Computed values

Within Meep, on r²SCAN, LiSr3Tl (space group Cmcm) is found to have a wire-grid extinction ratio at 248 nm of 6.6 dB and a wire-grid transmittance at 248 nm of 29 %.

1T-titanium(IV) telluride was studied in Meep, on r²SCAN, where its wire-grid extinction ratio at 248 nm equals 19.4 dB and its wire-grid transmittance at 248 nm equals 42 %.